DFT-PBE gives Ge7Si5 (space group P3m1, no. 156) a unit cell dimension a of 3.967 Å and a unit cell dimension c of 19.67 Å.